Computed values

| compound | symmetry | case | theory | remark | result |
|---|---|---|---|---|---|
| ionic dissociation of C6H6O3 in liquid H2O yielding C6H5O3⁻ + H⁺ | - | ligand, in any protonation state: maltolate | ωB97M-V/C-PCM//B3LYP-D4 with no outer waters and a literature proton hydration energy | the same calculation in ωB97M-V/SMD missed its lab check | acid ionization constant (pK_a) at 25 °C 16.6 |
| gas-phase reaction Sc(triaz)3 → Sc(triaz)2 + triaz | - | triaz: 1,3-diisopropyltriazenido | r²SCAN-D4//PBE0-D3(BJ) | not checked against measurements; the functionals disagree widely | bond dissociation energy at 298 K (as an enthalpy) 409.8 kJ/mol |
| Ca and Si co-doped wurtzite AlN (8.33% and 8.33% of cation sites, respectively) | - | zero external stress, random alloy modelled by one Al40Ca4Si4N48 SQS, no domain walls | DFT-r2SCAN | not checked against measurements | elastic constant C11 354 GPa; elastic constant C12 129 GPa; elastic constant C13 109 GPa; elastic constant C33 332 GPa; elastic constant C44 105 GPa |
| amorphous In-Ga oxide (In:Ga = 3:1) | - | O atom (bonded to 2 In and 2 Ga; 2.63 Å from the defect) at interstitial H (charge -1; as H on metal; nearest metals In at 1.8 Å, In at 1.9 Å, Ga at 2.8 Å, Ga at 3.2 Å and In at 3.5 Å) | DFT-r2SCAN | such values missed their lab check; a learned potential made the glass; usually not the lowest form at this charge | ¹⁷O quadrupole coupling C_Q (eQV_zz/h) 2.94 MHz; EFG asymmetry parameter η 0.38 |
| IrAl | #221 | freestanding 1.12-nm-thick (111)-oriented thin film, 13 atomic layers thick, Al-terminated top and bottom, current in the [10-1] direction at 300 K, site-projected within atomic spheres | DFT-r2SCAN | - | ballistic conductance projected onto layer 1 from the top (Al), normalised to the total 3.3 %; ballistic conductance projected onto layer 2 from the top (Ir), normalised to the total 20.0 %; ballistic conductance projected onto layer 3 from the top (Al), normalised to the total 1.7 %; ballistic conductance projected onto layer 4 from the top (Ir), normalised to the total 12.3 %; ballistic conductance projected onto layer 5 from the top (Al), normalised to the total 0.7 %; ballistic conductance projected onto layer 6 from the top (Ir), normalised to the total 11.6 % |
| Si2N2O | Cmc21 | vacancy of N next to interstitial H, charge -2, C1 symmetry | RPBE at r²SCAN's lattice | - | d(H–Si) at the defect 1.570 Å |
| the reaction CH3F* → CH3* + F* on Rh(111) | - | - | harmonic transition-state theory on optB88-vdW//rev-vdW-DF2 | the same calculation in rev-vdW-DF2 missed its lab check on barriers; only an estimate, as no saddle converged | 200 °C forward rate constant, log10(k/s⁻¹) 1.6; 300 °C forward rate constant, log10(k/s⁻¹) 3.2; 400 °C forward rate constant, log10(k/s⁻¹) 4.4; log10 of the reverse rate coefficient in s⁻¹ per surface site at 300 °C, for unit coverages of the reacting species 1.0; log10 of the fraction of gas-phase collisions with the surface that lead to reaction at 300 °C -8.7 |
| ZnO (hexagonal, P63mc) with 6.25% H occupancy on the O site (2.6×10²¹ cm⁻³) | - | periodic array of neutral dopants, at the undoped r2SCAN lattice, a competing form, site symmetry m | DFT-r2SCAN | not checked against measurements | relative energy ΔE with respect to the lowest-energy configuration of site symmetry 3m 0.00 eV; average bond length around H 2.019 Å; min. NN distance of H 1.940 Å; max. H NN distance 2.122 Å; H off-centering distance 0.05 Å |
| gaseous WF3(OH) | - | name: trifluoro(hydroxo)tungsten | r²SCAN-D4//ωB97X-D3(BJ) | not checked against measurements | vertical ionization energy 8.78 eV; adiabatic ionization energy 8.01 eV; EA (vertical) 0.71 eV; adiabatic electron affinity EA_ad 1.38 eV; VDE (anion) 1.79 eV |
| InGaZnO4 | #10 | oxygen–zinc divacancy (V_O–V_Zn), Ga and Zn ordered in rows, charge +1, spin 1/2, on the O site with 2 Ga and 2 Zn at a mean 1.99 Å, about C1 symmetry, nucleus: O with 3 In at 2.21 to 2.22 Å, with the most spin | PBEsol on HSE06 geometries | - | isotropic ¹⁷O hyperfine constant A_iso -19.9 MHz; anisotropic ¹⁷O hyperfine coupling constant b (A∥ = a + 2b) -66.7 MHz; oxygen-17 quadrupole coupling constant (QCC) -5.54 MHz; local spin population from Voronoi analysis 0.463 electrons |
| gas-phase reaction AlEt3 + H2S → AlEt2(SH) + C2H6 | - | - | PBE0-D3(BJ) | - | imaginary frequency of the transition state (absolute value) 833 cm⁻¹; S-H distance of the breaking bond at the TS 1.539 Å; Al-C distance of the breaking bond at the TS 2.090 Å; C-H distance of the forming bond at the TS 1.624 Å; Al-S distance of the forming bond at the TS 2.468 Å |
| α-cristobalite SiO2(101) surface with 4.9 single silanol groups per nm² | - | O atom (in Cl3HOW; bonded to H and W) of the adsorbed product of the step O-WCl4* + H2O → O-WCl3(OH)* + HCl (earlier: WCl5 binds at O-H and loses Cl as HCl), areal coverage of 0.61 per square nanometer | r²SCAN ΔSCF on r²SCAN+rVV10 geometries | not checked against measurements; the product may have lower forms; less sure, as electrons probably drifted into a level that the hole pulls down | O 1s BE shift from O with 2 bonded H neighbors in H2O vapor -1.86 eV; final-state contribution to the O 1s core-level shift relative to O bonded to 2 H in gas-phase H2O -3.24 eV |